DFT results

InGaZnO4 (amorphous, low density, 4.75 g/cm³), Ga atom (bonded to 4 O; 3.85 Å from the defect) at an O vacancy holding one H (charge +1; as H on metal; the missing O was bonded to 2 In and 1 Ga; nearest metals Ga at 1.8 Å, In at 2.3 Å, In at 2.4 Å, Ga at 3.3 Å and Zn at 3.4 Å) by LAK on r2SCAN geometries (remark: such values missed their lab check; a learned potential made the glass) -> quadrupole coupling C_Q of ⁷¹Ga 24.2 MHz